compound & space group & case & theory & remark & surface energy [J/m²] \\
\hline
Be1 F6 Pd1 & R-3 & (11-20) facet, 12.0 Å thin film & SevenNet-0 (machine-learned potential) & - & 0.2 \\
orthorhombic NiGe & - & (010) facet, 6.9 Å thin film & vdW-DF-cx & - & 1.9 \\
Cs4NF & C2/m & (010) surface, 4.5 Å film & PBE & - & 0.1 \\
Mg1 O3 Zn2 & P3m1 & (11-20) facet, 9.8 Å thin film & rigid-ion Morse (force field) & - & 1.3 \\
Al1 B1 P2 & R3m & (11-20) facet, 5.3 Å thin film & MACE-MPA-0 (machine-learned potential) & - & 0.5 \\
Al6 Cu1 Ir1 Mo1 & I4mm & (100) facet, 8.0 Å thin film & r²SCAN & - & 1.4 \\
In2Ga2AlAs5 & R3m & (11-20) surface, 4.2 Å film & PET-MAD-S 1.6 (machine-learned potential) & - & 0.5 \\
Cd3 Se1 Te2 & P3m1 & (11-20) facet, 4.5 Å thin film & PW91 & doubtful: it includes the strain energy of another functional's geometry & 0.1 \\
Al3 As1 P2 & P3m1 & (11-20) facet, 5.9 Å thin film & RPBE+D3 & doubtful: it includes the strain energy of another functional's geometry & 1.0 \\
beta-SrSi2 & - & (110) facet, 7.8 Å thin film & PBEsol+D3(BJ) & doubtful: it includes the strain energy of another functional's geometry & 1.1 \\
Co1 Mn1 Ni1 Pd1 & Pmm2 & (110) facet, 6.4 Å thin film & PBEsol & - & 2.0 \\
Ag2 Ge1 Si1 Ti2 & Pmn2_1 & (100) facet, 3.8 Å thin film & PET-OMat-S (machine-learned potential) & - & 1.2 \\
Al3 Co1 Ru2 & Cmmm & (100) facet, 8.3 Å thin film & rev-vdW-DF2 & doubtful: it includes the strain energy of another functional's geometry & 2.5 \\
Cd3 S1 Se2 & Cmc2_1 & (010) facet, 11.0 Å thin film & revTPSS & doubtful: it includes the strain energy of another functional's geometry & 0.3 \\
ordered W0.5Mo0.5Si2 & C2/m & (100) facet, 11.8 Å thin film & PBE & - & 2.4 \\
ordered Sn0.6Ge0.4 & P4/mbm & (100) facet, 4.0 Å thin film & PBEsol & doubtful: it includes the strain energy of another functional's geometry & 0.5 \\
ordered Mg0.5Zn0.5O & R3m & (11-20) facet, 8.1 Å thin film & BLYP & doubtful: it includes the strain energy of another functional's geometry & 1.1 \\
Ca1 Mg1 Si1 & P-6m2 & (11-20) facet, 11.4 Å thin film & PBEsol & - & 1.0 \\
Fe1 Mn1 & P4/mmm & (110) facet, 8.6 Å thin film & LDA & doubtful & 4.2 \\
Sn2SSe & R-3m & (11-20) surface, 8.3 Å film & PBEsol & - & 0.3 \\
Al1 Li1 O2 & P4_12_12 & (001) facet, 4.7 Å thin film & PBE & - & 1.5 \\
AgCuIn4 & I422 & (100) surface, 10.2 Å film & PBEsol & - & 0.7 \\
Cd2 S1 Te2 Zn1 & P3m1 & (11-20) facet, 6.5 Å thin film & PBEsol & - & 0.3 \\
Fe1 O4 Sr2 & I4/mmm & (001) facet, 12.4 Å thin film & PBE & - & 0.5 \\
H1 Li4 N1 & I4_1/a & (001) facet, 7.4 Å thin film & PBEsol & - & 0.9 \\
K2NiF4-type Rb2CdCl4 & - & (100) facet, 13.0 Å thin film & MACE-MPA-0 (machine-learned potential) & - & 0.2 \\
Ta2O5 & Cmmm & (010) surface, 13.1 Å film & WC & doubtful: it includes the strain energy of another functional's geometry & 0.8 \\
ordered In0.5Al0.5N & P3m1 & (11-20) facet, 5.0 Å thin film & PET-OMat-S (machine-learned potential) & - & 1.5 \\
Ba1 C1 Cl1 N1 S1 & P2_1/m & (010) facet, 4.6 Å thin film & PBEsol & - & 0.2 \\
Pb3 S5 Sn2 & C2/m & (010) facet, 8.8 Å thin film & r²SCAN & - & 0.3 \\
Fe1 S2 Ti1 & P-3m1 & (10-10) facet, 5.8 Å thin film & vdW-DF2 & doubtful: it includes the strain energy of another functional's geometry & 0.6 \\
ε-FeSi & P2_13 & (001) facet, 4.4 Å thin film & MACE-MPA-0 (machine-learned potential) & - & 2.0 \\